Calculated properties

Hf2Si in I4/mcm, (101) surface, 8.0 Å film by PET-OMAD-S (machine-learned potential) => surface formation energy 2.2 J/m²